First-principles data

Within r²SCAN, an O atom (of a hydroxyl; neighbours Zn at 2.08 Å (which has 4 O), Zn at 2.09 Å (4 O), In at 2.32 Å (5 O); H at 0.974 Å; 0.97 Å from the defect) at an O vacancy holding two H (charge +2; as one H on metal and a hydroxyl; the missing O was bonded to 3 In and 1 Zn; nearest metals Zn at 2.1 Å, In at 2.1 Å, In at 2.2 Å, In at 2.7 Å and Zn at 2.8 Å) in amorphous InZnO_x (In/Zn = 1/3) (remark: not checked against measurements; a learned potential made the glass; without the cell's charged background, about 0.2 eV higher per unit of positive charge; with the core hole its sign may differ) is found to have an initial-state chemical shift of the O 1s binding energy from its mean in the defect-free film of 0.88 eV and a defect-induced initial-state shift in the O 1s binding energy of the same atom of 1.24 eV.